First-principles data

LiSe5S3 in P1 | rVV10 | bulk modulus K: 26 GPa